Calculated properties

1. sodium rhenium fluoride (Na2ReF7) (C2/c, No. 15): r2SCAN m_e* (DOS) 30 m0, CB effective density of states at 300 K 4.2e+21 cm⁻³, spacing of the two lowest conduction bands in the spin channel of the CBM 0.02 eV, hole effective mass 37 m0, density-of-states mass m_d* for holes 23 m0, N_v at 300 K 2.7e+21 cm⁻³
2. thorium ruthenium hydride (ThRuH6) (R-3m, No. 166): r2SCAN m_e* (DOS) 2.7 m0, CB effective density of states at 300 K 1.1e+20 cm⁻³, energy offset of the second conduction band from the first 0.99 eV, hole effective mass 3.3 m0, density-of-states mass m_d* for holes 17 m0, N_v at 300 K 1.7e+21 cm⁻³
3. LiV2O2F3 (Cc, No. 9): r2SCAN+U electron effective mass m* 5.10 m0
4. strontium gold scandium oxide (SrAu3Sc4O12) (Im-3, No. 204): r2SCAN avg. Bader charge (Sr) 1.61 e, avg. Bader charge (Au) 1.24 e, avg. Bader charge (Sc) 2.13 e, avg. Bader charge (O) -1.15 e
5. Tl2CdBr3Cl (Immm, No. 71): r2SCAN bandgap (r2SCAN, SOC not included) 2.69 eV
6. yttrium scandium selenide (YSc3Se6) (P2_1/m, No. 11): r2SCAN stiffness coefficient c11 73.1 GPa, stiffness coefficient c12 31.2 GPa, stiffness coefficient c13 44.1 GPa, stiffness coefficient c22 127 GPa, stiffness coefficient c23 43.9 GPa, stiffness coefficient c33 123 GPa
7. Sr-Ca-Au compound Sr2Ca3Au2 (C2/m, No. 12): r2SCAN stiffness coefficient c11 28.5 GPa, stiffness coefficient c12 21.4 GPa, stiffness coefficient c13 18.7 GPa, stiffness coefficient c22 42.7 GPa, stiffness coefficient c23 21.1 GPa, stiffness coefficient c33 33.4 GPa
8. NbCo2B4 (Immm): r2SCAN stiffness coefficient c11 581 GPa, stiffness coefficient c12 170 GPa, stiffness coefficient c13 154 GPa, stiffness coefficient c22 529 GPa, stiffness coefficient c23 167 GPa, stiffness coefficient c33 654 GPa
9. Zr-Rh-Zn compound Zr3Rh2Zn (P4/mmm, No. 123): r2SCAN avg. Bader charge (Zr) 1.43 e, avg. Bader charge (Rh) -1.63 e, avg. Bader charge (Zn) -1.03 e
10. rubidium potassium cadmium fluoride (RbK2CdF5) (Immm, No. 71): r2SCAN avg. Bader charge (Rb) 0.91 e, avg. Bader charge (K) 0.88 e, avg. Bader charge (Cd) 1.46 e, avg. Bader charge (F) -0.83 e
11. NaSr2TeO6 (P2_1/c, No. 14): r2SCAN average volume per atom 14.0 Å3/atom
12. TiCoNiRh (Pmmm): r2SCAN titanium site moment -0.37 μ_B, cobalt site moment 1.70 μ_B, nickel site moment 0.28 μ_B, rhodium site moment 0.32 μ_B